Calculated properties

Formula  Space group  Method  D_calc [g cm⁻³]  ΔE vs. competing phases [meV per atom]  E_coh [eV/atom]
tetragonal SnBiBaF7  P4mm  r2SCAN meta-GGA  6.59  144  4.28